Calculated properties

Calculations on ThCu2 (P6/mmm, No. 191) with DFT (r2SCAN) yield a formation energy of -0.18 eV/atom.
With DFT (r2SCAN), we obtain for Bi2W2O9 (Pbcn, No. 60) a vibrational free energy (50 K) of 65 meV/atom, a vibrational free energy (100 K) of 62 meV/atom, a vibrational free energy (200 K) of 51 meV/atom, a vibrational free energy (298 K) of 31 meV/atom, a vibrational free energy (600 K) of -64 meV/atom and a vibrational free energy (1000 K) of -246 meV/atom.
With r²SCAN+U, we obtain for Mg3NiO4 (Cmmm, No. 65) a highest phonon frequency of 677 cm-1, a highest longitudinal phonon frequency at gamma of 675 cm-1, a mean phonon frequency of 383 cm-1, a Debye temperature of the mean phonon frequency of 735 K, a widest phonon gap of 0 cm-1 and a zero point energy of 71.3 meV/atom.
Calculations on ZnCr2VO6 (P1, No. 1) with r²SCAN+U and HSE06 yield a largest shear thickness coupling k2 of 9.0 %, a largest clamped film e31f of 1.23 C/m² and a largest harvesting figure of 10.4 GPa.
Calculations on BaPbSi2O6 (Cmcm, No. 63) with DFT (r2SCAN) yield an isochoric specific heat at 298 K of 0.356 J/(g K).
Calculations on BAsO3 (P2_1/c, No. 14) with r²SCAN+rVV10 (remark: without LO-TO splitting) yield a highest zone-center phonon frequency of 1338 cm-1.
Calculations on HfZr2Se6 (P-3m1, No. 164) (at 600 K) with r²SCAN+rVV10 yield a frequency below which heat is carried in 100 nm grains (50%) of 56 cm-1 and a frequency below which heat is carried in 100 nm grains (90%) of 128 cm-1.
With DFT (r2SCAN), we obtain for AgScF4 (P21/c) a mean phonon frequency (Ag) of 73 cm-1, a mean phonon frequency (Sc) of 299 cm-1 and a mean phonon frequency (F) of 262 cm-1.
With DFT (r2SCAN), we obtain for RuAsP (P2/m, No. 10) a rms displacement at 298 K (P, a) of 0.057 Å, a rms displacement at 298 K (P, b) of 0.065 Å and a rms displacement at 298 K (P, c) of 0.060 Å.
With DFT (r2SCAN), we obtain for usovite (Ba2CaMgAl2F14) (at 300 K) a frequency below which heat is carried in 100 nm grains (50%) of 54 cm-1 and a frequency below which heat is carried in 100 nm grains (90%) of 316 cm-1.
With r²SCAN+rVV10, we obtain for CdZnSe2 (I-42d, No. 122) a highest phonon frequency of 240 cm-1, a highest longitudinal phonon frequency at gamma of 240 cm-1, a mean phonon frequency of 140 cm-1, a Debye temperature of the mean phonon frequency of 268 K, a widest phonon gap of 0 cm-1 and a zero point energy of 26.0 meV/atom.
Calculations on Cu2InBS4 (I-4, No. 82) with DFT (r2SCAN) yield a calculated least direct gap of 1.59 eV.
Calculations on MgMo2O7 (P2_1, No. 4) with DFT (r2SCAN) yield a powder d of 0.94 pm/V, a largest d with pump and harmonic polarised alike of 1.66 pm/V and a Miller ratio of 0.120 pm/V.
With DFT (r2SCAN), we obtain for TiCu2P (I4_1/amd, No. 141) a highest phonon frequency of 379 cm-1, a mean phonon frequency of 219 cm-1, a Debye temperature of the mean phonon frequency of 420 K, a widest phonon gap of 29 cm-1, a zero point energy of 40.7 meV/atom and an isochoric specific heat at 298 K of 0.437 J/(g K).
With r²SCAN+U and HSE06, we obtain for Ba2SnVO6 (I4/mmm, No. 139) an electronic permittivity of 4.77, an ionic permittivity of 23.0, a refractive index of 2.18, a birefringence of 0.085, a reflectance below the gap of 0.138 and an electronic polarisability of 17.6 Å³ per formula unit.
Calculations on YCuIn (P-62m, No. 189) with DFT (r2SCAN) yield a resistivity at 300 K (a) of 45 μΩ cm.
With DFT (r2SCAN), we obtain for SrSc2O4 (Cmcm, No. 63) (at 300 K) a cubic forces at classical thermal displacements percent of harmonic of 14, a four phonon percent of heat carrying phonons scattering of 6 and a tunnelling percent of conductivity of 5.
With r²SCAN with spin–orbit coupling, we obtain for ErWC2 (Pnma, No. 62) (remark: The undoped crystal's own electrons and holes change the coefficient by 10 μV/K or more up to 10²¹ per cm³ at 300 K, up to 10²¹ at 600 K and up to 10²¹ at 900 K, and the second set's often at heavier doping and lower temperature too. Those values, of which some even have their sign reversed, hang on the overlap, and on giving electrons and holes the same relaxation time. r2SCAN can close a real gap) a undoped conductivity over relaxation time (a, 300 K) of 120 ×10¹⁸ per Ω m s, a undoped conductivity over relaxation time (a, 600 K) of 110 ×10¹⁸ per Ω m s, a undoped conductivity over relaxation time (a, 900 K) of 110 ×10¹⁸ per Ω m s, a undoped conductivity over relaxation time (b, 300 K) of 290 ×10¹⁸ per Ω m s, a undoped conductivity over relaxation time (b, 600 K) of 290 ×10¹⁸ per Ω m s and a undoped conductivity over relaxation time (b, 900 K) of 290 ×10¹⁸ per Ω m s.
With r²SCAN with spin–orbit coupling, we obtain for ZrTi2N4 (Cmcm) (remark: The undoped crystal's own electrons and holes change the coefficient by 10 μV/K or more up to 10²¹ per cm³ at 300 K, up to 10²¹ at 600 K and up to 10²¹ at 900 K, and the second set's often at heavier doping and lower temperature too. Those values hang on the overlap, and on giving electrons and holes the same relaxation time. r2SCAN can close a real gap. HSE06 gives these bands no gap) a undoped carriers of each sign (300 K) of 4.2e+20 per cm³, a undoped carriers of each sign (600 K) of 4.5e+20 per cm³ and a undoped carriers of each sign (900 K) of 5.1e+20 per cm³.
Calculations on NaZnP (P4/nmm, No. 129) (at 300 K) with DFT (r2SCAN) yield a cubic forces at classical thermal displacements percent of harmonic of 22, a four phonon percent of heat carrying phonons scattering of 8 and a tunnelling percent of conductivity of 5.
Calculations on Cs2NiFe(CN)6 (Fm-3m, No. 225) with DFT (r2SCAN) (remark: without LO-TO splitting) yield a highest zone-center phonon frequency of 2198 cm-1.
Calculations on Sr2ZrSnO6 (P2_1/c, No. 14) (at 300 K) with DFT (r2SCAN) yield a frequency below which heat is carried (50%) of 65 cm-1 and a frequency below which heat is carried (90%) of 262 cm-1.
With DFT (r2SCAN), we obtain for Zn(IO3)2 (P2_1, No. 4) an elastic constant (C44) of 25.7 GPa, an elastic constant (C55) of 26.3 GPa, an elastic constant (C66) of 17.9 GPa, an elastic constant (C15) of 0.6 GPa, an elastic constant (C25) of -0.8 GPa and an elastic constant (C35) of -1.6 GPa.
With r²SCAN with spin–orbit coupling, we obtain for holes in BeAs2 (P21/c) (remark: The undoped crystal's own electrons and holes change the coefficient by 10 μV/K or more up to 10¹⁸ per cm³ at 900 K, and the second set's often at heavier doping and lower temperature too. Those values hang on the gap, and on giving electrons and holes the same relaxation time. r2SCAN usually makes a gap too narrow. HSE06 gives these bands a gap of 1.40 eV) a Seebeck coefficient at 600 K (doping 1e+18 per cm³) of 570 μV/K, a Seebeck coefficient at 600 K (doping 1e+19 per cm³) of 372 μV/K, a Seebeck coefficient at 600 K (doping 1e+20 per cm³) of 182 μV/K and a Seebeck coefficient at 600 K (doping 1e+21 per cm³) of 54 μV/K.